Task: estimate the PBE0-D3(BJ)//ωB97X-D3(BJ) result for the formation of Sn(N(CH3)2)Cl3 and SiH3Cl from SnCl4 and SiH3N(CH3)2 by gas-phase ligand exchange (remark: not checked against measurements).
Answer: activation enthalpy at 298 K relative to the separated reactants on the singlet surface 25.1 kJ/mol

Task: estimate the PBE0-D3(BJ)//ωB97X-D3(BJ) result for the gas-phase abstraction Ru(CH2CHCHCH2)(PhEt) + Cl → Ru(cyclo[C(CHCH3)CHCHCHCHCH])(CH2CHCHCH2) + HCl (PhEt: ethylbenzene) (remark: the same calculation in ωB97M-V missed its lab check on activation energies; the saddle lies below the separated products).
Answer: activation enthalpy at 298 K relative to the separated reactants on the doublet surface -71.1 kJ/mol

Task: estimate the ωB97M-V//ωB97X-D3(BJ) result for the gas-phase abstraction Ru(C6H6)(chd) + OH → Ru(cyclo[CH2CHCHCHCHCH])(C6H6) + H2O (chd: 1,3-cyclohexadiene) (remark: this method missed its lab check on activation energies; part of the path wasn't followed, so the barrier may be higher).
Answer: activation enthalpy at 298 K relative to the separated reactants on the doublet surface -58.2 kJ/mol

Task: estimate the r²SCAN-D4//PBE0-D3(BJ) result for the gas-phase reaction Ge(iPr-amd)2 + H2O → Ge(OH)(iPr-amd) + HiPr-amd (iPr-amd: N,N'-diisopropylacetamidinato) (remark: not checked against measurements; the reactants first form a complex; the barrier from the reactants' complex may be much higher).
Answer: enthalpy of activation, ΔH‡, at T = 298 K for a single step, with separated reactants as the zero of enthalpy -14.7 kJ/mol

Q: What does ωB97M(2)//PBE0-D3(BJ) give for the gas-phase reaction Al(CH3CH(CH2)CH3)2(EtCp) → AlH(CH3CH(CH2)CH3)(EtCp) + CH3C(CH2)CH3 (remark: the same calculation in ωB97M-V missed its lab check on main-group barriers)?
A: The enthalpy of activation at 298 K for a single step is 142.3 kJ/mol.

Task: estimate the r²SCAN-D4//ωB97X-D3(BJ) result for the gas-phase reaction Si(CH3)3(NHSi(CH3)3) + HOSiH2OSiH2OH → Si(CH3)3(OSiH2OSiH2OH) + Si(CH3)3(NH2) (path: proton relay through the neighboring OH; second reactant: a molecular model of a pair of neighbouring silanols; surface modeled: silica) (remark: not checked against measurements; the direct proton transfer may be lower; part of the path wasn't followed, so the barrier may be higher).
Answer: activation enthalpy at 298 K relative to the separated reactants on the singlet surface 49.1 kJ/mol

Task: estimate the PBE0-D3(BJ)//ωB97X-D3(BJ) result for the homogeneous gas-phase protolytic reaction between InF3 and HCOOH producing In(HCOO)F2 and HF (remark: the same calculation in ωB97M-V missed its lab check on activation energies; the saddle lies below the separated products).
Answer: activation enthalpy at 298 K relative to the separated reactants on the singlet surface -89.8 kJ/mol

Task: estimate the r²SCAN-D4//ωB97X-D3(BJ) result for the gas-phase ligand exchange Cu(dmap)2 + SiH2Cl2 → Cu(dmap)Cl + SiH2ClOCH(CH2N(CH3)2)(CH3) (dmap: 1-dimethylamino-2-propoxide) (remark: not checked against measurements; the saddle lies below the separated products).
Answer: activation enthalpy at 298 K relative to the separated reactants on the doublet surface -44.3 kJ/mol